Simulation summary

| formula | symmetry | functional | min. optical phonon freq. at Γ (imag. as negative) [cm^-1] |
|---|---|---|---|
| silver indium selenide | P3m1 | PET-OMat-S (machine-learned potential) | 32.44 |
| Ni3Cu3Al2 | Pmm2 | PET-OMat-S (machine-learned potential) | 123.0 |